Computed values

Calculations on Al1 Cu2 Ga1 S4 (I-4) with an optimally tuned hybrid (PBE-based, with a spin-orbit correction) yield a min. direct gap minus E_g (optimally tuned hybrid DFT) of 0.00 eV.
Calculations on AgGaTe2 (I-42d) with an optimally tuned hybrid (PBE-based, with a spin-orbit correction) yield a min. direct gap minus E_g (optimally tuned hybrid DFT) of 0.00 eV.
With an optimally tuned hybrid (PBE-based, with a spin-orbit correction), we obtain for Ge1 Mg4 Si1 (R-3m) a min. direct gap minus E_g (optimally tuned hybrid DFT) of 0.79 eV.
With an optimally tuned hybrid (PBE-based, with a spin-orbit correction), we obtain for As4 Ge2 Mg1 Zn1 (I-4) a min. direct gap minus E_g (optimally tuned hybrid DFT) of 0.00 eV.